Calculated properties

an O vacancy with added F near the interface of SiO2 on the polar faces of 4H-SiC (5.0 Å into the amorphous SiO2 from interface 1, the Si face, (0001), of 4H-SiC against SiO2) was studied in hybrid DFT (HSE06) (remark: one site in one model), where its net spin moment, q = -1 equals 0.00 μB, its nearest-neighbour distance of the F atom (F–Si), q = -1 equals 1.643 Å and its IAO partial charge on F (charge state -1) equals -0.56 e. an As vacancy with added NH near the interface of Al2O3 on As-terminated In0.5Ga0.5As(001) (depth 1.1 Å in the In0.5Ga0.5As, upper As-terminated (001) face against Al2O3, interface 1) was studied in hybrid DFT (HSE06) (remark: one site in one model), where its net spin moment, q = +1 equals 0.00 μB. Hf on Si's site near the interface of HfO2 on Si(001) (2.7 Å into the Si from interface 2, the lower (001) face of Si against HfO2, at a site bonded to 4 Si) was studied in hybrid DFT (HSE06) (remark: one site in one model), where its net spin moment, q = -1 equals 1 μB, its nearest-neighbour distance of the Hf atom (Hf–O), q = -1 equals 2.331 Å, its IAO partial charge on Hf (charge state -1) equals 0.72 e and its largest atomic Hirshfeld spin population, on Hf, charge state -1 equals 0.48 μB. a Si dangling bond (backed by three Si) with added S near the interface of SiO2 on Si0.75Ge0.25(001) strained to Si (distance from interface 2 into the Si0.75Ge0.25: 0.8 Å) was studied in hybrid DFT (HSE06) (remark: one site in one model; the passivant also bonds to other atoms; the defect moves or rebonds away from this site), where its net spin moment, q = +1 equals 0.00 μB, its nearest-neighbour distance of the S atom (S–Si), q = +1 equals 2.145 Å and its IAO partial charge on S (charge state +1) equals -0.38 e. Within hybrid DFT (HSE06), a V_O carrying 2 extra H atoms near the amorphous SiO2/orthorhombic Hf0.5Zr0.5O2(100) interface (located 5.9 Å inside the orthorhombic Hf0.5Zr0.5O2 layer from interface 1) (remark: one site in one model) is found to have a net spin moment, q = 0 of 0.00 μB. substitutional Ti on the Se site in freestanding InSe monolayer was studied in hybrid DFT (HSE06) (remark: the same atoms are lower as another defect; such sites, shapes and spins missed their lab check), where its total magnetic moment (spin only) in charge state +2 equals 4 μB, its shortest Ti–Se bond length, charge state +2 equals 2.69 Å, its Ti Bader charge, charge state +2 equals 1.03 e, its total magnetic moment (spin only) in charge state +1 equals 3 μB, its shortest Ti–Se bond length, charge state +1 equals 2.70 Å and its Ti Bader charge, charge state +1 equals 1.04 e. Within hybrid DFT (HSE06), an O vacancy with added H near the interface of HfO2 on Ge(001) (0.4 Å into the amorphous HfO2 from interface 1, the upper (001) face of Ge against HfO2) (remark: one site in one model) is found to have a net spin moment, q = 0 of 1 μB, a nearest-neighbour distance of the H atom (H–Ge), q = 0 of 1.542 Å, an IAO partial charge on H (charge state 0) of -0.10 e and a largest atomic Hirshfeld spin population, on Ge, charge state 0 of 0.41 μB. Sn substituting for In, with F added, near the a-HfO2/a-In2O3 interface (depth in a-In2O3 = 0.3 Å, relative to interface 1) was studied in hybrid DFT (HSE06) (remark: one site in one model), where its net spin moment, q = +2 equals 0.00 μB. a near-interface Si vacancy in Al2O3/Si(001) (3.0 Å into the Si from interface 2, the lower (001) face of Si against Al2O3, at a site bonded to 4 Si) was studied in hybrid DFT (HSE06) (remark: one site in one model), where its net spin moment, q = -2 equals 0.00 μB and its minimum Si–Si distance across the vacancy (q = -2) equals 2.67 Å. an N vacancy near the interface of Si3N4 on GaN(1-100) (1.3 Å into the amorphous Si3N4 from interface 2, at a site bonded to 3 Si) was studied in hybrid DFT (HSE06) (remark: one site in one model; the defect moves or rebonds away from this site), where its net spin moment, q = +3 equals 0.00 μB and its minimum Si–Si distance across the vacancy (q = +3) equals 3.27 Å. Within hybrid DFT (HSE06), an O vacancy with 2 N in place of 2 O beside it near the interface of amorphous SiO2 on β-Ga2O3(-201) (1.0 Å into the β-Ga2O3 from interface 1) (remark: one site in one model) is found to have a net spin moment, q = -1 of 1 μB and a largest atomic Hirshfeld spin population, on Ga, charge state -1 of 0.26 μB. Within hybrid DFT (HSE06), an O vacancy with added 2 H near the interface of monoclinic HfO2(001) on amorphous SiO2 (5.9 Å into the monoclinic HfO2 from interface 1) (remark: one site in one model; the passivant doesn't stay bonded at the defect) is found to have a net spin moment, q = +4 of 0.00 μB. substitutional nitrogen (N_O) near the interface in an amorphous SiO2-on-InGaZnO4 stack, both layers amorphous (site with 1 Ga and 2 In neighbors in amorphous InGaZnO4, 1.3 Å away from interface 1) was studied in hybrid DFT (HSE06) (remark: one site in one model), where its net spin moment, q = +1 equals 0.00 μB, its nearest-neighbour distance of the N atom (N–O), q = +1 equals 1.567 Å and its IAO partial charge on N (charge state +1) equals -0.58 e. Within hybrid DFT (HSE06), interstitial hydrogen near the GeO2/Ge(110) heterointerface (5.6 Å deep in the amorphous GeO2 measured from interface #2, number of O bonds 1 for charge +1 e and 1 for charge -1 e) (remark: one site in one model; its rebonding leaves an atom further out short of a bond; the H stays a proton, with its electrons on the stack's own atoms) is found to have a net spin moment, q = -1 of 0.00 μB, a nearest-neighbour distance of the H atom (H–O), q = -1 of 0.969 Å and an IAO partial charge on H (charge state -1) of 0.39 e. Within hybrid DFT (HSE06), O_i point defect near the interface of a-HfO2 on a-InGaZnO4 (6.1 Å into the amorphous InGaZnO4 from interface 1, bonded to 1 In + 1 O + 1 Zn at charge 0, bonded to 3 Ga + 1 In at charge -2) (remark: one site in one model) is found to have a net spin moment, q = 0 of 0.00 μB, a nearest-neighbor distance of the O atom, to O, charge state 0 of 1.477 Å and an IAO partial charge on O (charge state 0) of -0.59 e. Within hybrid DFT (HSE06), interstitial hydrogen near the Si2N2O/Si(001) heterointerface (depth 2.7 Å in Si (interface 1), bonded to 1 N in charge state +1 and to 1 Si in charge state -1) (remark: one site in one model; its depth differs with its charge) is found to have a net spin moment, q = +1 of 0.00 μB, a nearest-neighbour distance of the H atom (H–N), q = +1 of 1.028 Å and an IAO partial charge on H (charge state +1) of 0.32 e. Within hybrid DFT (HSE06), H_i point defect near the interface of a-La2O3 on a-SiO2 (amorphous SiO2 layer, 3.5 Å away from interface 2, bonded to 1 oxygen when the charge is +1 and to 1 silicon when it is -1) (remark: one site in one model) is found to have a net spin moment, q = +1 of 0.00 μB, a nearest-neighbour distance of the H atom (H–O), q = +1 of 0.967 Å and an IAO partial charge on H (charge state +1) of 0.40 e. As_Se in free-standing monolayer penta-PdSe2 was studied in hybrid DFT (HSE06) (remark: such sites, shapes and spins missed their lab check), where its total magnetic moment (spin only) in charge state -1 equals 0.0 μB, its shortest As–Se bond length, charge state -1 equals 2.42 Å and its As Bader charge, charge state -1 equals 0.22 e. Within RPBE-D3(0) on r2SCAN+rVV10 geometries, one Cl atom on free-standing graphene with a divacancy whose 4 rim atoms each carry one H (at the transition state for permeation) is found to have a total magnetic moment μ_tot (spin contribution) of 0.99 μB. Within hybrid DFT (HSE06), H_i near the Al2O3/Al0.25Ga0.75N(0001) interface (5.0 Å into the Al0.25Ga0.75N from interface 2, the N face, (000-1), of Al0.25Ga0.75N against Al2O3, bonded to 1 N at charge +1, bonded to 2 Al + 1 Ga at charge -1) (remark: one site in one model) is found to have a net spin moment, q = 0 of 1 μB, an IAO partial charge on H (charge state 0) of 0.04 e and a largest atomic Hirshfeld spin population, on H, charge state 0 of 0.34 μB. Within hybrid DFT (HSE06), O_i near the Al2O3/GaN(0001) interface (2.2 Å into the GaN from interface 1, the Ga face, (0001), of GaN against Al2O3, bonded to 4 Ga at charge +2, bonded to 3 Ga at charge -2) (remark: one site in one model; the defect moves or rebonds away from this site) is found to have a net spin moment, q = +2 of 2 μB, a nearest-neighbour distance of the O atom (O–Ga), q = +2 of 1.995 Å, an IAO partial charge on O (charge state +2) of -0.70 e and a largest atomic Hirshfeld spin population, on N, charge state +2 of 0.74 μB.